1. gaseous AsI, name: arsenic monoiodide: ωB97X-D3(BJ) R_As–I 2.462 Å